DFT results

Task: estimate the r²SCAN on r²SCAN+rVV10 geometries result for one H2 molecule in amorphous SiOₓ with x = 1.5 (modelled as Si44O66) (remark: not checked against measurements; the glass is a bond-switching model).
Answer: solution energy at the most stable site (relative to the free gas, negative if bound, median of 5 cells) -0.05 eV

Task: estimate the DFT-HSE06 result for interstitial P in zinc-blende ZnS in F-43m (in the lowest form on its migration path) (remark: a rival form or path lies close; not checked against measurements).
Answer: minimum principal component of the elastic dipole tensor, charge state -1, Fermi level at the valence band maximum (positive for expansion) 5.6 eV, middle eigenvalue of the elastic dipole tensor, charge state -1, EF at the valence band maximum (positive for lattice expansion) 6.1 eV and largest principal value of the elastic dipole tensor in charge state -1 with the Fermi level at the VBM (positive for lattice expansion) 20.3 eV